Computed values

HSE06 on r2SCAN geometries gives an In atom (bonded to 6 O; 3.59 Å from the defect) at interstitial H (charge -1; as a hydroxyl; nearest metals Ga at 2.4 Å, Zn at 2.7 Å, Ga at 2.8 Å, Zn at 2.8 Å and Zn at 3.0 Å) in amorphous multicomponent oxide with In, Ga and Zn cations in a mole ratio of 3:1:1 (remark: such values missed their lab check, which had only other elements; a learned potential made the glass; it may ionize in a larger cell; metals trap two of the electrons, and in HSE06 such forms are almost never as stable as charge +1; includes a lasting rearrangement of the glass; the sign means little, as η is near 1) a nuclear quadrupole interaction constant C_Q(¹¹⁵In) of -176 MHz.
HSE06 on r2SCAN geometries gives Ia-3 In2O3 with 9.5×10²⁰ Zr atoms/cm³ occupying 3.12% of the In positions (periodic array of neutral dopants, site beside 6 O, at the undoped r2SCAN lattice, site symmetry 2, no spin-orbit coupling) (remark: not checked against measurements; another form is close in energy, and other methods may prefer it) an electron–dopant coupling strength (RMS matrix element × cell volume, Δk = 0.62 Å⁻¹, 1.21 eV from the CB edge) of 43 eV Å³.
a collision-limit estimate on PBE0-D3(BJ) predicts that the gas-phase reaction Se(SiH3)2 → Se(SiH3) + SiH3 (remark: not checked against measurements) has an upper bound on log10(k∞/s⁻¹) at 200 °C of -16.7, an upper bound on log10(k∞/s⁻¹) at 300 °C of -10.7 and an upper bound on log10(k∞/s⁻¹) at 400 °C of -6.4.
r²SCAN gives a Zn atom (bonded to 4 O; 3.92 Å from the defect) at an O vacancy (charge 0; the missing O was bonded to 2 In and 2 Zn; nearest metals In at 1.5 Å, Zn at 1.9 Å, In at 2.6 Å, Zn at 3.0 Å and Zn at 3.0 Å) in amorphous InZnO_x (In/Zn = 1/2) (remark: not checked against measurements; a learned potential made the glass; with the core hole its sign may differ) a Zn 1s BE shift (initial state only) vs. mean Zn BE of the defect-free film of 0.29 eV and a Zn 1s binding energy shift without final-state effects, relative to the same atom in the absence of the defect of -0.06 eV.
DD-r2SCAN predicts that a nearest-neighbor V_{N}–O_{N} pair in AlN (aluminum nitride) (in the lowest form on its migration path) (remark: the pair may not be bound; a rival form or path lies close; not checked against measurements) has a relaxation volume ΔV_rel of the +2 charge state, Fermi energy at the valence band edge of -1.0 Å³ and a relaxation volume for q = +2, E_F at the CBM of 13.1 Å³.
DD-PBE0 on HSE06 geometries gives Ti on Hf's site in HfZrO4 [Pc] (polar orthorhombic phase, Hf and Zr in alternate (001) planes, charge -1, spin 1/2, about C1 symmetry, nucleus: O with 1 Ti at 2.06 Å, 1 Zr at 2.09 Å and 1 Hf at 2.11 Å, 2.06 Å from the atom with the most spin) an isotropic hyperfine parameter a for ¹⁷O of 3.76 MHz, a ¹⁷O anisotropic hfi parameter (A∥ − a)/2 of -2.07 MHz, a C_Q(¹⁷O) of 1.98 MHz and a spin density integrated over the atom's Voronoi cell of 0.017 electrons.
DLPNO-CCSD(T)/CBS//B3LYP-D4 plus ωB97M-V/SMD solvation with no outer waters gives the aqueous half-reaction [Pt(OH)2(H2O)4]²⁺ + 2 H⁺ + 2 e⁻ ⇌ [Pt(H2O)4]²⁺ + 2 H2O (remark: the same calculation in ωB97M-V/SMD missed its lab check; the method's mean absolute error on like measurements is 0.29 V) a standard reduction potential on the SHE scale of 1.23 V.
PW6B95-D3(BJ)//ωB97X-D3(BJ) predicts that an intermediate in the gas-phase ligand-exchange reaction WOCl4 + Al(CH3)3 → WO(CH3)Cl3 + Al(CH3)2Cl (singlet, with both the old and the new bonds) (remark: not checked against measurements) has an enthalpy change from the free reactants at 298 K of -48.8 kJ/mol.